{"formula": "F-covered α-cristobalite SiO2(101), 4.9 F per nm²", "case": "etch step (*O)3SiF + CF3(g) → (*O)2SiF• + *OCF3 (CF3• breaking the Si-O back bond, from the O side), 1.63 nm² slab cell", "xc": "ωB97M-V//r²SCAN+rVV10", "remark": "r2SCAN+rVV10 missed its lab check on barriers; other bonds change too; semilocal DFT tends to lower or remove radicals' barriers", "reverse barrier [eV]": 2.53}
{"formula": "β-Si3N4(0001) with 6.0 NH2 and 6.0 NH per nm²", "case": "etch step (*N)2(*NH)SiCl + H2O(g) → (*N)2SiCl(OH)···*NH2 (H2O adding across the Si-N back bond (to *NH)), 1.50 nm² cell", "xc": "HSE06-D3(BJ)//r²SCAN+rVV10 with a CCSD(T) cluster correction", "remark": "r2SCAN+rVV10 missed its lab check on barriers; other bonds change too; the product isn't quite the equation's", "reverse barrier [eV]": 2.59}